Formula & Symmetry & System & Theory & Remark & Result \\
\hline
VTi$_{3}$O$_{8}$ & C222 & under biaxial strain of -2.25% in the (100) plane & DFT-PBEsol & - & calculated band gap 0.00 eV \\
Al$_{2}$AgS$_{4}$ & P-42m & under biaxial strain of +1.5% in the (001) plane & DFT-PBEsol & - & calculated band gap 0.00 eV \\
ordered SnSe$_{0.5}$Te$_{0.5}$ & Cm & under uniaxial strain of -1% in the [100] direction & r2SCAN+rVV10 & - & atomic volume 29.8 Å³ per atom \\
CV2 & Pbcn & - & DFT-HSE06 & - & electronic density of states near the Fermi level (within about 0.4 eV) 0.346 states/eV per atom \\
ScLu$_{2}$O$_{2}$ & I4/mmm & lattice parameters set to Lu$_{2}$BiO$_{2}$ values & DFT-PBEsol & doubtful: a control may not isolate what it is meant to, or may not be quite as described & Hill shear modulus 28.82 GPa; Young's modulus E in the Hill approximation 73.02 GPa \\
AgSrO$_{2}$ & P4/mmm & - & SevenNet-l3i5 (machine-learned potential) & - & lowest ω$_{opt}$(Γ) (< 0 if imaginary) 85.65 1/cm \\
Mg2CdZnTe4 & C2 & - & PBEsol+D3 & - & atomic volume 31.2 Å³ per atom \\
RhPtAgAl & F-43m & at 5 GPa & DFT-r2SCAN & - & lattice parameter a 6.175 angstrom; theoretical density 12.21 g cm⁻³; mean nearest-neighbor separation 2.674 angstrom; shortest center-to-vertex distance in the Pt coordination polyhedron 2.674 angstrom; maximum first-shell bond length around platinum 2.674 angstrom; volume change -2.490 % \\